| Crystal | Space group | Functional | Result |
|---|---|---|---|
| osarsite (OsAsS) | - | r2SCAN shifted to the HSE06 gap | long-wavelength refractive index 3.74; optical permittivity ε<sub>opt</sub> 14.0; optical constant n at 589 nm 4.51; long-wavelength birefringence 0.134; birefringence (λ = 589 nm) 0.709; absorption threshold for vertical transitions at α = 1 μm⁻¹ 2.16 eV |
| Br6 In2 Na1 U1 | R3 | r2SCAN+U shifted to the HSE06 gap | long-wavelength refractive index 1.95; optical permittivity ε<sub>opt</sub> 3.80; optical constant n at 589 nm 2.04; long-wavelength birefringence 0.018; birefringence (λ = 589 nm) 0.022; Abbe value 13 |
| Bi(NO<sub>3</sub>)(SeO<sub>3</sub>) | C2/c | r2SCAN+rVV10 shifted to the HSE06 gap | long-wavelength refractive index 1.97; optical permittivity ε<sub>opt</sub> 3.89; optical constant n at 589 nm 2.02; long-wavelength birefringence 0.218; birefringence (λ = 589 nm) 0.234; Abbe value 29 |
| Sr<sub>3</sub>Ce<sub>2</sub>ZrN<sub>6</sub> | C2/m | r2SCAN shifted to the HSE06 gap | long-wavelength refractive index 2.79; optical permittivity ε<sub>opt</sub> 7.81; optical constant n at 589 nm 3.47; long-wavelength birefringence 0.242; birefringence (λ = 589 nm) 0.299; absorption threshold for vertical transitions at α = 1 μm⁻¹ 1.89 eV |